First-principles data

Task: estimate the optB88-vdW//rev-vdW-DF2 result for HCOOH* → HCOO* + H* on Cp-precovered Ru(10$\bar{1}$5) (1.8 Cp/nm²) (simulation cell of 1.69 nm² in the surface plane) (remark: not checked against measurements).
Answer: ΔE$_{rxn}$ (species adsorbed separately) -1.52 eV

Task: estimate the RPBE//rev-vdW-DF2 result for the reaction AlH3I* + Cu* → AlH2I* + CuH* on Al/Cu-terminated θ-CuAl2(101) (remark: this method puts whole depositions too far uphill).
Answer: ΔE$_{rxn}$ (species adsorbed separately) -0.26 eV

Task: estimate the rev-vdW-DF2 result for the reaction RhO2* → RhO* + O* on Rh(100) (remark: this method puts whole depositions too far uphill).
Answer: ΔE$_{rxn}$ (species adsorbed separately) 0.13 eV

Q: What does optB88-vdW//rev-vdW-DF2 give for Ir(cyclo[CCH$_2$CH$_2$CHCHCH$_2$CH$_2$CH])* → Ir* + cyclo[CCH$_2$CH$_2$CHCHCH$_2$CH$_2$CH]* on the Ir(111) surface bearing 3.9 N per nm² (simulation cell of 1.03 nm² in the surface plane) (remark: this method puts whole depositions too far uphill; the layer rearranges into a higher form than its reference, and a lower one may exist)?
A: The ΔE$_{rxn}$ (species adsorbed separately) is 1.47 eV.